Calculated properties

When Ca3N2 (space group P-3m1) (-1.2% biaxial strain in the (10-10) plane) is calculated with GW (G₀W₀@r²SCAN), the calculated energy gap is 2.74 eV. In experiments on unstrained Ca3N2 (α, anti-bixbyite, Ia-3), the band gap is 1.55 eV.
We ran rVV10 on trigonal ordered Hf0.25Zr0.75Se1.5Te0.5 (space group P3m1, trigonal) (ε_biax = -0.75% in the (0001) plane) and found that its calculated energy gap is 0.00 eV.
When tetragonal Ba2NiAgN (space group P4/mmm, tetragonal) is calculated with GGA-PBEsol, the calculated energy gap is 0.00 eV.
When orthorhombic Ga3PAsBi (space group Imm2, orthorhombic) (in the Ga3PAsSb lattice) is calculated with HSE, the calculated energy gap is 0.54 eV.
We ran GGA-PBEsol on monoclinic TiTa3 (space group C2/m, monoclinic) and found that its calculated energy gap is 0.00 eV.
When n = 2 Ruddlesden–Popper Ba3Hf2S7 is calculated with HSE, the calculated energy gap is 1.53 eV.
When cubic Hf2PdIr (space group Fm-3m, cubic) (in the Hf2MnIr lattice) is calculated with WC, the calculated energy gap is 0.00 eV.
We ran HSE on KCsO (space group P4/nmm) and found that its calculated energy gap is 2.34 eV.
When SnSi3 (space group Cm) is calculated with HSE, the calculated energy gap is 0.65 eV.
We ran rVV10 on Zr2TeSe (space group Imma) and found that its calculated energy gap is 0.00 eV.
When ZrAu (space group P4/nmm) is calculated with HISS, the calculated energy gap is 0.00 eV.
We ran HSE on HfZr2NbN4 (space group P3m1) and found that its calculated energy gap is 0.00 eV.
When trigonal ordered Mg0.5Cd0.5S0.5Se0.5 (space group P3m1, trigonal) is calculated with WC, the calculated energy gap is 1.29 eV.
When monoclinic Mg4NiRh (space group P2/m, monoclinic) is calculated with r²SCAN+rVV10, the calculated energy gap is 0.00 eV.
When trigonal B2Al4N3As3 (space group P3m1, trigonal) is calculated with DFT-LDA, the calculated energy gap is 0.00 eV.
We ran DD-RSH-CAM on trigonal Cu2ThBr6 (space group P-31m, trigonal) and found that its calculated energy gap is 5.02 eV.